Relaxed structures from a DFT study of Zn on Al's site near the interface of amorphous Al2O3 on amorphous In3GaZn2O8

They can include metastable forms and reference structures, such as a clean host or a free molecule. Learned potentials proposed many of the starting structures, and made any amorphous part.

A periodic cell (Al51Ga10In30O158Zn21, charge -1), relaxed in HSE06:
270
Lattice="11 0 0 0 11 0 0 0 26.1985" pbc="T T T"
O 7.515 9.431 0.249
O 0.314 10.051 0.223
In 8.233 3.51 0.378
Zn 3.678 0.209 0.656
Zn 6.813 0.177 0.67
In 2.588 3.683 0.656
O 5.523 7.147 0.732
O 5.938 3.12 1.07
O 9.272 5.124 1.079
Ga 5.729 5.267 1.066
In 3.425 7.41 1.144
In 9.348 9.068 1.105
O 1.236 7.71 1.225
O 3.852 5.168 1.441
In 0.113 5.958 1.448
Zn 0.049 2.39 1.619
O 9.182 2.247 1.703
O 3.256 9.628 1.745
O 3.295 1.955 1.886
Zn 1.318 9.704 1.96
O 1.06 3.931 2.303
O 5.834 0.083 2.378
O 9.41 7.477 2.446
O 0.853 0.764 2.587
O 8.863 10.467 2.615
In 5.348 2.085 2.728
Zn 8.457 5.696 2.734
O 6.517 5.585 2.797
O 3.901 7.22 3.189
Zn 4.113 5.117 3.429
Ga 10.329 0.061 3.526
Ga 2.357 1.499 3.458
Zn 8.864 2.68 3.527
In 4.253 9.41 3.569
O 0.549 6.459 3.651
O 0.247 9.414 3.664
O 7.147 1.92 3.925
O 9.428 4.455 4.05
Ga 10.19 7.71 4.126
In 7.252 10.673 4.123
O 4.713 3.435 4.169
O 6.127 8.907 4.197
O 3.512 0.299 4.295
In 0.633 4.386 4.332
Zn 2.299 7.061 4.317
O 10.028 1.461 4.626
In 6.414 6.872 4.578
O 2.662 5.227 4.849
O 1.776 2.531 4.886
O 8.521 7.105 5.03
O 2.934 8.663 5.244
Zn 1.182 9.459 5.398
In 6.303 2.849 5.593
O 8.801 10.15 5.604
O 6.833 4.958 5.689
O 10.822 8.077 5.91
Zn 4.323 0.485 6.037
O 6.344 0.475 5.983
In 8.943 4.964 6.064
In 3.112 3.833 6.213
O 0.097 4.824 6.31
O 5.178 6.928 6.284
In 9.138 1.027 6.484
Zn 1.151 1.562 6.524
O 4.52 2.366 6.621
O 8.1 2.923 6.752
In 8.862 8.385 6.833
O 1.172 10.632 6.88
Zn 0.359 6.551 7.072
In 3.887 8.236 7.121
Zn 5.846 5.441 7.315
O 10.591 1.995 7.506
O 4.319 10.268 7.599
O 9.334 6.397 7.652
O 2.118 2.798 7.756
O 1.775 7.741 7.873
O 7.173 8.735 7.979
In 6.437 10.749 7.994
O 4.159 4.692 8.09
Ga 0.925 9.448 8.229
O 8.354 0.545 8.406
In 4.003 2.524 8.705
In 7.775 2.764 8.848
O 10.177 9.137 8.798
O 5.954 1.704 8.933
O 6.814 4.806 8.931
In 0.365 2.995 9.103
O 4.371 8.01 9.218
Zn 8.624 5.582 9.261
O 9.434 3.828 9.712
Zn 2.253 7.507 9.819
O 1.828 9.632 9.839
In 3.963 10.081 9.844
In 6.547 8.141 9.87
O 3.29 1.035 9.966
In 4.797 5.213 10.047
In 9.273 0.093 10.187
O 6.07 10.166 10.175
O 10.892 1.3 10.341
Ga 10.128 8.06 10.346
O 1.788 3.773 10.392
O 8.483 7.196 10.41
O 0.499 6.917 10.635
Zn 1.547 0.44 10.66
O 4.591 3.263 10.714
Zn 5.95 1.645 10.926
O 7.969 1.683 10.89
O 3.187 6.325 11.054
O 5.98 6.518 11.138
O 9.819 9.523 11.518
Ga 2.964 2.837 11.577
In 1.391 5.343 11.847
In 9.203 2.985 11.885
O 3.718 9.545 12.009
Zn 7.838 6.434 12.162
O 2.108 1.361 12.301
In 4.462 7.492 12.294
O 10.832 4.009 12.438
O 7.938 4.568 12.606
O 5.343 1.237 12.692
O 6.208 8.559 12.726
Zn 5.506 10.348 12.795
O 2.892 4.16 12.851
O 10.035 1.43 13.298
Ga 9.91 8.994 13.305
O 8.679 7.614 13.508
Ga 0.854 1.477 13.6
O 0.618 8.42 13.722
In 2.462 9.474 13.659
O 0.863 5.712 13.986
O 3.398 7.554 14.01
Ga 5.91 2.061 14.205
O 5.678 3.904 14.245
Al 10.957 4.247 14.164
Al 7.517 4.241 14.288
O 7.718 2.44 14.437
Zn 3.841 4.49 14.397
In 7.115 8.548 14.597
O 1.359 10.99 14.561
O 0.944 2.913 14.739
O 6.355 10.499 14.679
O 9.424 9.972 14.815
Al 0.743 7.127 14.934
O 9.434 4.528 15.021
In 9.166 1.125 15.203
O 7.271 5.735 15.348
O 3.063 9.413 15.719
O 10.2 7.303 15.838
O 5.268 1.617 15.935
O 4.049 5.809 15.914
Al 8.967 6.015 15.928
Al 3.629 7.665 15.865
O 5.614 7.72 15.945
O 1.914 6.913 16.196
Al 6.166 0.111 16.299
O 3.021 3.573 16.272
Al 9.767 9.006 16.3
Al 1.833 10.566 16.269
Al 5.765 5.898 16.4
Al 1.232 2.684 16.512
O 8.073 8.518 16.608
O 10.394 2.109 16.684
Al 2.361 5.234 16.701
O 7.858 0.449 16.77
O 2.073 1.186 16.869
O 0.286 9.773 16.924
Al 4.555 2.925 16.953
O 0.64 4.369 16.985
O 5.753 4.231 17.221
Al 9.813 3.66 17.372
O 5.501 9.898 17.387
O 8.912 5.237 17.51
Al 6.529 8.318 17.481
O 8.073 2.967 17.766
O 3.84 7.803 17.872
O 6.625 6.465 17.958
Al 7.292 4.53 18.101
O 2.592 10.312 18.213
Al 7.955 1.327 18.294
O 2.53 5.351 18.443
Al 4.09 9.456 18.352
O 4.197 2.115 18.45
Al 2.542 1.197 18.707
Al 0.832 9.678 18.667
O 1.417 2.637 18.764
Al 2.7 7.011 18.976
O 6.474 0.763 19.076
Al 1.118 4.423 19.132
O 1.298 8.045 19.108
O 10.2 3.551 19.172
O 6.8 8.631 19.221
O 10.152 9.161 19.262
O 9.301 0.937 19.378
O 0.778 0.279 19.529
Al 10.877 1.909 19.527
O 0.043 5.8 19.47
Al 7.213 6.901 19.683
O 7.532 4.803 19.842
Al 10.668 7.498 19.898
Al 5.066 1.694 19.975
Al 9.42 5.107 19.953
O 8.93 6.889 19.989
O 4.594 9.608 20.093
Al 6.354 10.218 20.098
Al 9.434 10.388 20.25
O 3.338 1.016 20.401
O 3.321 6.832 20.575
O 1.83 4.327 20.906
O 6.054 6.48 20.933
O 5.907 2.982 20.954
O 7.893 10.109 20.997
O 5.653 0.533 21.331
O 0.43 1.954 21.256
Al 0.92 0.236 21.448
Al 6.14 4.751 21.364
Al 3.743 10.57 21.404
O 2.044 9.867 21.464
O 9.802 4.711 21.633
O 0.117 7.503 21.621
Zn 4.86 7.831 21.551
Al 2.897 5.559 21.654
O 10.345 10.489 21.731
Al 1.344 3.136 22.107
O 4.331 4.664 22.226
Al 6.516 1.83 22.294
Al 1.662 8.181 22.413
Al 0.046 5.813 22.523
O 8.188 2.389 22.689
O 5.982 9.156 22.673
Al 7.602 9.71 22.673
O 1.791 6.291 22.819
O 3.422 8.321 22.788
O 7.163 4.905 22.889
O 2.736 2.477 23.033
Al 8.823 4.174 23.026
O 3.964 10.985 23.167
O 0.552 4.05 23.34
O 1.02 0.439 23.387
Al 10.451 10.037 23.424
Al 4.121 3.477 23.525
O 8.982 8.952 23.457
O 7.136 0.225 23.562
O 5.598 2.523 23.661
O 9.735 5.947 23.751
Al 2.659 0.883 23.853
O 0.702 8.837 23.89
Al 5.431 10.48 24.045
Al 8.478 1.473 24.226
O 4.92 6.387 24.215
Al 6.509 5.793 24.291
Al 4.001 7.829 24.327
Al 9.161 7.435 24.414
O 9.839 0.353 24.553
O 9.329 3.405 24.65
O 7.464 7.196 24.831
Al 0.068 3.801 24.988
O 5.116 9.058 25.081
O 3.984 3.334 25.305
Al 0.529 0.573 25.356
O 2.662 7.877 25.441
O 2.34 0.545 25.514
Al 5.63 2.431 25.532
O 5.185 0.632 25.626
O 7.436 1.788 25.64
O 6.665 4.735 25.687
Al 0.921 8.38 25.66
O 10.174 7.775 25.807
O 0.479 2.288 25.87
Al 6.425 8.194 25.882
O 1.018 4.887 26.004

A periodic cell (Al51Ga10In30O158Zn21, net moment 1 μB), relaxed in HSE06:
270
Lattice="11 0 0 0 11 0 0 0 26.1985" pbc="T T T"
O 0.303 10.055 0.23
O 7.523 9.454 0.258
In 8.258 3.521 0.376
Zn 6.887 0.218 0.747
Zn 3.593 0.31 0.745
In 2.571 3.74 0.665
O 5.544 7.186 0.68
O 5.97 3.193 1.147
O 9.223 5.161 1.079
Ga 5.734 5.295 1.053
In 3.459 7.446 1.129
In 9.375 9.098 1.063
O 1.287 7.717 1.192
O 3.858 5.213 1.439
In 0.066 6.028 1.397
Zn 0.061 2.39 1.624
O 9.189 2.26 1.717
O 3.253 9.672 1.774
O 3.299 2.005 1.926
Zn 1.313 9.7 1.962
O 1.069 3.926 2.31
O 5.868 0.117 2.418
O 9.424 7.508 2.417
O 0.861 0.776 2.624
O 8.871 10.505 2.579
Zn 8.443 5.733 2.748
In 5.35 2.115 2.766
O 6.502 5.641 2.793
O 3.901 7.248 3.192
Zn 4.1 5.147 3.43
Ga 10.323 0.069 3.539
Ga 2.361 1.525 3.486
Zn 8.87 2.702 3.532
O 0.54 6.477 3.628
In 4.22 9.427 3.598
O 0.242 9.422 3.663
O 7.152 1.954 3.961
O 9.43 4.477 4.048
Ga 10.182 7.731 4.107
In 7.249 10.658 4.066
O 4.7 3.477 4.199
O 3.571 0.356 4.309
In 0.629 4.419 4.318
Zn 2.285 7.081 4.302
O 6.087 8.939 4.254
In 6.385 6.894 4.576
O 10.015 1.459 4.669
O 1.763 2.542 4.916
O 2.639 5.245 4.861
O 8.509 7.101 4.997
O 2.897 8.694 5.243
Zn 1.139 9.463 5.423
O 8.818 10.086 5.502
In 6.299 2.914 5.607
O 6.827 4.988 5.699
O 10.814 8.055 5.9
Zn 4.409 0.496 6.04
O 6.495 0.534 6.046
In 8.934 5.001 6.048
In 3.1 3.843 6.223
O 0.093 4.779 6.335
O 5.135 6.912 6.267
In 8.897 0.98 6.377
Zn 1.147 1.546 6.504
O 4.518 2.368 6.63
O 8.134 2.966 6.752
In 8.861 8.376 6.815
O 1.067 10.661 6.897
Zn 0.358 6.538 7.071
In 3.874 8.246 7.106
Zn 5.832 5.464 7.328
O 10.487 2.053 7.445
O 9.335 6.405 7.635
O 4.359 10.267 7.563
O 2.062 2.777 7.768
O 1.762 7.753 7.859
O 7.18 8.732 7.958
In 6.449 10.744 8.049
O 4.141 4.669 8.084
Ga 0.907 9.456 8.253
O 8.395 0.554 8.377
In 4.008 2.511 8.709
O 10.162 9.13 8.803
O 5.987 1.719 8.941
In 7.798 2.787 8.859
O 6.813 4.817 8.922
In 0.396 3.114 9.146
O 4.389 7.998 9.185
Zn 8.63 5.594 9.256
O 9.472 3.85 9.646
Zn 2.238 7.499 9.81
In 6.558 8.113 9.847
O 1.849 9.604 9.836
O 3.365 0.985 9.929
O 0.003 1.191 9.936
In 3.988 10.029 9.863
In 4.773 5.21 10.049
In 9.31 0.091 10.172
O 6.102 10.145 10.169
O 1.835 3.834 10.406
O 8.483 7.197 10.406
Ga 10.124 8.062 10.357
Zn 1.61 0.451 10.597
O 0.485 6.901 10.618
O 4.587 3.256 10.713
Zn 5.955 1.617 10.918
O 8.022 1.684 10.866
O 3.18 6.338 11.045
O 5.973 6.51 11.117
O 9.843 9.541 11.515
Ga 2.977 2.887 11.616
In 1.379 5.372 11.874
O 3.738 9.525 12.012
In 9.102 2.957 12.056
O 2.061 1.404 12.227
Zn 7.822 6.467 12.172
In 4.475 7.463 12.31
O 10.811 3.963 12.413
O 7.878 4.593 12.591
O 5.363 1.213 12.676
O 6.219 8.521 12.74
Zn 5.517 10.318 12.823
O 2.906 4.203 12.873
O 10.043 1.357 13.264
Ga 9.914 9.007 13.312
O 8.687 7.627 13.498
Ga 0.86 1.449 13.588
O 0.616 8.406 13.718
In 2.47 9.429 13.66
O 0.821 5.713 13.953
O 3.399 7.51 14.011
Al 10.95 4.231 14.146
Ga 5.926 2.033 14.198
O 7.757 2.427 14.321
O 5.682 3.871 14.255
Al 7.497 4.253 14.285
Zn 3.855 4.477 14.436
O 1.401 10.98 14.537
In 7.114 8.518 14.623
O 0.953 2.899 14.698
O 6.368 10.485 14.671
O 9.43 9.966 14.827
Al 0.727 7.112 14.936
O 9.407 4.521 14.956
In 9.153 1.095 15.213
O 7.263 5.732 15.345
O 3.067 9.382 15.704
O 10.186 7.281 15.837
O 5.284 1.597 15.921
O 4.056 5.788 15.942
Al 8.967 5.98 15.922
Al 3.633 7.637 15.882
O 5.617 7.698 15.963
O 1.908 6.878 16.181
Al 6.161 0.08 16.302
O 3.031 3.549 16.26
Al 9.762 8.988 16.311
Al 1.85 10.546 16.269
Al 5.772 5.884 16.431
Al 1.235 2.667 16.476
O 10.4 2.094 16.634
O 8.071 8.516 16.617
Al 2.352 5.203 16.704
O 7.841 0.436 16.773
O 2.067 1.175 16.851
O 0.637 4.341 16.941
O 0.289 9.752 16.902
Al 4.561 2.892 16.957
O 5.762 4.199 17.225
Al 9.812 3.607 17.387
O 5.499 9.862 17.371
O 8.913 5.179 17.484
Al 6.54 8.309 17.513
O 8.077 2.907 17.77
O 3.822 7.784 17.871
O 6.651 6.436 17.962
Al 7.306 4.472 18.107
O 2.577 10.289 18.167
Al 7.914 1.269 18.338
Al 4.087 9.447 18.344
O 4.202 2.052 18.438
O 2.514 5.32 18.441
Al 0.82 9.65 18.643
Al 2.542 1.168 18.701
O 1.426 2.614 18.767
Al 2.674 6.986 18.964
O 1.28 8.025 19.1
O 6.468 0.684 19.151
O 10.222 3.526 19.171
Al 1.119 4.394 19.155
O 10.133 9.134 19.246
O 9.34 0.925 19.329
O 6.82 8.586 19.259
O 0.787 0.244 19.518
Al 10.891 1.883 19.519
O 0.037 5.773 19.472
Al 7.206 6.86 19.692
O 7.574 4.705 19.846
Al 10.654 7.473 19.9
Al 5.067 1.588 19.963
Al 9.425 5.064 19.97
O 8.921 6.84 20.02
O 4.53 9.59 20.061
Al 9.465 10.399 20.236
Al 6.336 10.018 20.345
O 3.313 0.978 20.41
O 3.247 6.783 20.576
O 5.971 6.322 20.811
O 1.817 4.301 20.927
O 5.883 2.91 20.959
O 7.968 10.311 21.054
O 0.43 1.916 21.258
Al 6.149 4.662 21.325
Al 0.949 0.208 21.411
O 5.567 0.481 21.401
Zn 4.807 7.716 21.417
Al 3.774 10.536 21.441
O 2.064 9.862 21.509
O 9.819 4.656 21.646
O 0.134 7.463 21.618
Al 2.891 5.517 21.687
O 10.406 10.427 21.708
O 6.169 8.967 22.011
Al 1.338 3.097 22.113
Al 6.476 1.783 22.286
O 4.317 4.616 22.271
Al 1.68 8.158 22.399
Al 0.067 5.782 22.525
Al 7.591 9.662 22.646
O 8.142 2.329 22.718
O 3.457 8.325 22.727
O 7.16 4.867 22.862
O 1.806 6.278 22.854
Al 8.812 4.131 23.015
O 2.716 2.421 23.051
O 3.966 10.951 23.264
O 0.971 0.414 23.434
O 0.576 4.025 23.351
Al 10.46 10.028 23.407
Al 4.097 3.415 23.537
O 8.978 8.937 23.468
O 7.054 0.124 23.621
O 5.561 2.425 23.702
O 9.763 5.916 23.756
Al 2.613 0.836 23.867
O 0.706 8.813 23.883
Al 8.445 1.434 24.245
O 4.969 6.468 24.193
Al 6.513 5.779 24.251
Al 4.063 7.916 24.266
Al 5.388 10.791 24.301
Al 9.207 7.413 24.403
O 9.798 0.325 24.566
O 9.316 3.397 24.647
O 7.516 7.141 24.843
O 5.307 9.119 24.862
Al 0.054 3.805 24.983
O 3.979 3.383 25.327
Al 0.494 0.582 25.352
O 2.759 8.027 25.432
O 2.313 0.559 25.543
Al 5.653 2.576 25.595
O 6.584 4.647 25.618
Al 0.968 8.402 25.638
O 7.427 1.793 25.669
O 5.159 0.752 25.806
O 10.218 7.751 25.812
Al 6.481 8.206 25.82
O 0.446 2.293 25.877
O 0.984 4.903 26.011

A periodic cell (Al51Ga10In30O158Zn21, net moment 1 μB), relaxed in HSE06:
270
Lattice="11 0 0 0 11 0 0 0 26.1985" pbc="T T T"
O 0.314 10.061 0.228
O 7.525 9.461 0.256
In 8.265 3.524 0.358
In 2.573 3.746 0.68
O 5.526 7.174 0.656
Zn 6.891 0.212 0.817
Zn 3.587 0.32 0.773
O 9.239 5.169 1.042
O 5.949 3.187 1.139
Ga 5.733 5.286 1.063
In 3.442 7.442 1.148
In 9.361 9.084 1.115
O 1.269 7.712 1.192
O 3.857 5.215 1.441
In 0.093 5.989 1.441
Zn 0.046 2.402 1.628
O 9.174 2.266 1.702
O 3.253 9.661 1.765
O 3.28 2.016 1.924
Zn 1.317 9.707 1.978
O 1.036 3.97 2.279
O 5.832 0.121 2.441
O 9.434 7.484 2.433
O 0.85 0.784 2.589
O 8.843 10.505 2.594
Zn 8.455 5.71 2.736
In 5.343 2.124 2.781
O 6.516 5.648 2.776
O 3.909 7.254 3.186
Zn 4.131 5.169 3.444
Ga 10.312 0.078 3.527
Ga 2.338 1.522 3.489
Zn 8.86 2.707 3.535
O 0.56 6.486 3.633
In 4.253 9.436 3.596
O 0.233 9.434 3.655
O 7.149 1.953 3.951
O 9.434 4.485 4.036
Ga 10.193 7.719 4.131
O 4.722 3.494 4.196
O 6.132 8.927 4.203
In 7.249 10.696 4.168
O 3.511 0.333 4.305
In 0.641 4.419 4.329
Zn 2.304 7.087 4.324
O 10.022 1.483 4.62
In 6.43 6.9 4.594
O 2.66 5.253 4.846
O 1.764 2.568 4.893
O 8.534 7.133 5.024
O 2.931 8.691 5.244
Zn 1.175 9.48 5.4
In 6.308 2.877 5.624
O 8.821 10.17 5.6
O 6.853 4.987 5.688
O 10.834 8.09 5.907
O 6.344 0.49 6
Zn 4.322 0.501 6.056
In 8.956 4.975 6.069
In 3.116 3.871 6.227
O 0.103 4.849 6.301
O 5.164 6.933 6.272
In 9.153 1.045 6.493
Zn 1.16 1.587 6.539
O 4.515 2.383 6.618
O 8.108 2.941 6.758
In 8.881 8.404 6.848
O 1.158 10.654 6.881
Zn 0.367 6.567 7.08
In 3.888 8.246 7.127
Zn 5.856 5.464 7.317
O 10.593 2.037 7.5
O 4.321 10.275 7.603
O 9.344 6.41 7.652
O 2.123 2.819 7.761
O 1.784 7.754 7.87
O 7.175 8.738 7.975
In 6.444 10.753 8.006
O 4.165 4.705 8.08
Ga 0.931 9.461 8.229
O 8.365 0.548 8.406
In 4.006 2.527 8.704
O 10.181 9.132 8.786
O 5.959 1.709 8.927
In 7.78 2.772 8.855
O 6.819 4.814 8.923
In 0.365 3.006 9.114
O 4.379 8.014 9.219
Zn 8.628 5.587 9.258
O 9.433 3.836 9.72
Zn 2.255 7.511 9.82
O 1.829 9.634 9.84
In 3.967 10.081 9.85
In 6.553 8.14 9.871
O 3.294 1.036 9.961
In 4.796 5.214 10.041
In 9.27 0.096 10.197
O 6.077 10.167 10.181
O 10.893 1.3 10.335
Ga 10.132 8.057 10.337
O 1.792 3.777 10.395
O 8.486 7.197 10.409
O 0.504 6.917 10.634
Zn 1.548 0.443 10.654
O 4.594 3.263 10.708
Zn 5.949 1.645 10.919
O 7.968 1.685 10.891
O 3.188 6.324 11.048
O 5.988 6.506 11.132
O 9.826 9.518 11.514
Ga 2.967 2.835 11.573
In 1.394 5.343 11.849
In 9.204 2.983 11.887
O 3.726 9.53 12.005
Zn 7.841 6.424 12.159
O 2.111 1.359 12.296
In 4.471 7.479 12.288
O 10.831 4.014 12.438
O 7.954 4.564 12.629
O 5.344 1.222 12.681
O 6.22 8.54 12.717
O 2.898 4.16 12.844
Zn 5.524 10.333 12.776
O 10.034 1.426 13.297
Ga 9.915 8.974 13.294
O 8.689 7.593 13.511
Ga 0.853 1.463 13.59
In 2.463 9.452 13.645
O 0.62 8.398 13.73
O 0.874 5.692 14.004
O 3.407 7.531 14.006
Ga 5.914 2.04 14.192
O 5.683 3.884 14.249
Al 10.96 4.231 14.162
Al 7.516 4.218 14.298
O 7.72 2.421 14.439
Zn 3.858 4.488 14.377
O 1.353 10.969 14.543
In 7.121 8.527 14.591
O 0.957 2.902 14.728
O 6.373 10.481 14.657
O 9.421 9.953 14.803
Al 0.75 7.109 14.945
O 9.461 4.486 15.073
In 9.159 1.097 15.2
O 7.289 5.697 15.371
O 3.065 9.395 15.705
O 5.272 1.589 15.918
O 4.062 5.787 15.912
O 10.209 7.276 15.857
Al 3.646 7.65 15.853
O 5.633 7.692 15.948
Al 8.979 5.985 15.954
O 1.925 6.891 16.207
Al 1.832 10.546 16.245
Al 6.172 0.083 16.277
O 3.029 3.546 16.264
Al 9.762 8.987 16.28
Al 5.778 5.877 16.409
Al 1.24 2.654 16.489
O 8.084 8.493 16.609
O 10.412 2.073 16.665
Al 2.388 5.205 16.678
O 7.85 0.42 16.775
O 2.088 1.163 16.844
Al 4.564 2.893 16.934
O 0.279 9.755 16.906
O 0.656 4.332 17.021
O 5.752 4.205 17.232
Al 9.797 3.608 17.342
O 5.515 9.871 17.362
O 8.927 5.202 17.542
Al 6.547 8.312 17.491
O 8.071 2.915 17.757
O 3.847 7.801 17.847
O 6.651 6.435 17.965
Al 7.299 4.481 18.099
O 2.572 10.287 18.191
Al 7.92 1.272 18.32
Al 4.096 9.463 18.322
O 4.212 2.056 18.424
O 2.529 5.319 18.425
Al 0.822 9.651 18.633
Al 2.565 1.167 18.678
O 1.423 2.575 18.76
Al 2.69 6.993 18.9
Al 1.1 4.37 19.056
O 1.273 8.006 19.075
O 6.481 0.693 19.16
O 10.218 3.516 19.154
O 6.841 8.598 19.243
O 9.332 0.921 19.333
O 10.132 9.115 19.252
O 0.758 0.214 19.547
Al 10.887 1.87 19.503
O 0.052 5.748 19.53
Al 7.213 6.88 19.68
Al 10.651 7.449 19.802
Al 5.074 1.605 19.939
O 7.564 4.688 19.851
Al 9.416 5.026 19.951
O 8.936 6.824 20.035
O 4.541 9.617 20.044
Al 9.478 10.397 20.235
Al 6.35 10.031 20.32
O 3.313 1.004 20.399
O 3.294 6.794 20.503
O 5.996 6.339 20.819
O 1.814 4.256 20.864
O 5.864 2.927 20.954
O 7.978 10.307 21.059
O 0.407 1.911 21.262
Al 6.178 4.672 21.288
Al 0.944 0.21 21.422
O 5.559 0.496 21.396
Zn 4.804 7.721 21.412
Al 3.815 10.59 21.421
Al 2.884 5.492 21.53
O 2.103 9.884 21.526
O 0.155 7.491 21.611
O 9.755 4.597 21.657
O 10.43 10.368 21.711
O 6.15 8.979 21.989
Al 1.363 3.08 22.083
Al 6.428 1.799 22.282
O 4.246 4.628 22.252
Al 1.717 8.299 22.439
Al 10.972 5.65 22.546
O 1.655 6.351 22.591
Al 7.577 9.645 22.64
O 8.109 2.269 22.726
O 3.452 8.243 22.759
O 7.134 4.835 22.856
O 2.719 2.408 23.04
Al 8.73 4.017 22.997
O 0.632 4.061 23.331
O 3.967 10.934 23.262
O 0.97 0.411 23.428
O 8.977 8.931 23.447
Al 10.447 10.038 23.428
Al 4.08 3.436 23.539
O 7.037 0.08 23.643
O 5.542 2.438 23.697
O 9.768 5.967 23.757
Al 2.616 0.832 23.872
O 0.708 8.823 23.883
O 4.95 6.41 24.178
Al 8.38 1.339 24.252
Al 6.512 5.765 24.258
Al 4.074 7.87 24.303
Al 5.372 10.764 24.33
Al 9.188 7.432 24.426
O 9.791 0.316 24.566
O 9.329 3.426 24.611
O 7.494 7.15 24.828
O 5.297 9.09 24.867
Al 0.06 3.813 24.975
O 3.966 3.386 25.321
Al 0.497 0.585 25.374
O 2.734 7.978 25.422
O 2.316 0.564 25.544
Al 5.635 2.565 25.605
O 6.598 4.643 25.62
O 7.415 1.788 25.668
Al 0.951 8.404 25.666
O 5.147 0.745 25.807
O 10.195 7.798 25.812
Al 6.484 8.209 25.844
O 0.432 2.3 25.862
O 1.005 4.916 25.977
